Computed values

[DFT-r2SCAN] Li2FeBr4 [Cmmm]: energy of formation = -1.30 eV per atom
[DFT-PBE] C14 TmMg2: energy of formation = -0.05 eV per atom
[HSE06+D3] BiBO3 [P2/c]: energy of formation = -1.87 eV per atom
[r²SCAN+U] MnTcO3 [R-3]: energy of formation = -1.82 eV per atom